Calculated properties

crystal & space group & method & reflectance trough wavelength [nm] & reflectance at the dip minimum [%] \\
\hline
Ti$_2$TaBi & No. 123 & r2SCAN meta-GGA & 600 & 51 \\
ScPtSn & P-62m & r2SCAN meta-GGA & 640 & 48 \\
filled skutterudite NdOs$_4$Sb$_{12}$ & - & r2SCAN meta-GGA & 610 & 45 \\
NbCo4Au & F-43m & r2SCAN meta-GGA & 530 & 55 \\
NiCo$_2$Te$_6$ & No. 162 & r2SCAN+rVV10 & 670 & 53 \\
La$_3$GaO & No. 221 & r2SCAN+rVV10 & 540 & 58 \\
NiCu2Al2 & C2/c & r2SCAN meta-GGA & 620 & 44 \\
Mg$_2$Rh & No. 189 & r2SCAN meta-GGA & 390 & 52 \\
Ba$_2$PtZn & No. 38 & r2SCAN meta-GGA & 400 & 36 \\
BaPdIn2 & Cmcm & r2SCAN meta-GGA & 400 & 47 \\
MgZr$_9$In$_2$ & No. 123 & r2SCAN meta-GGA & 420 & 52 \\
YbFe$_2$Si$_2$ & No. 139 & r2SCAN meta-GGA & 440 & 37 \\
TaMoCo4 & F-43m & r2SCAN meta-GGA & 480 & 56 \\
YNiC2 & Amm2 & r2SCAN meta-GGA & 440 & 32 \\
LaPt$_2$SnSb & No. 129 & r2SCAN meta-GGA & 600 & 46 \\
Cu$_7$Si$_2$ & No. 164 & r2SCAN meta-GGA & 600 & 36 \\
Ca$_2$AuSn & No. 123 & r2SCAN meta-GGA & 400 & 40 \\
ErRhSn & No. 189 & r2SCAN meta-GGA & 700 & 43 \\
Y$_2$RhIr & No. 123 & r2SCAN meta-GGA & 480 & 30 \\
SnIrSe3 & P21/m & r2SCAN+rVV10 & 540 & 39 \\
Mg$_2$CuZn$_3$ & No. 166 & r2SCAN meta-GGA & 500 & 71 \\
Ti$_4$InBiN$_2$ & No. 187 & r2SCAN meta-GGA & 530 & 51 \\
Sc$_6$Ru$_5$Al & No. 71 & r2SCAN meta-GGA & 450 & 41 \\
ScTiP & No. 129 & r2SCAN meta-GGA & 440 & 40 \\
BaLa$_2$MgCo & No. 123 & r2SCAN meta-GGA & 560 & 53 \\
MgZr$_3$Zn$_4$ & No. 139 & r2SCAN meta-GGA & 460 & 51 \\
Lu$_3$Ir$_2$Ge$_3$ & No. 63 & r2SCAN meta-GGA & 520 & 39 \\
SrPdAl$_6$ & No. 123 & r2SCAN meta-GGA & 660 & 49 \\
Sc$_8$CTe$_3$S$_3$ & No. 166 & r2SCAN meta-GGA & 490 & 28 \\
Y3Cu2Au & P4/mmm & r2SCAN meta-GGA & 430 & 29 \\
Au$_2$NbAl & No. 123 & r2SCAN meta-GGA & 670 & 47 \\
Sr$_3$Ag$_2$Sb$_4$ & No. 12 & r2SCAN+rVV10 & 530 & 36 \\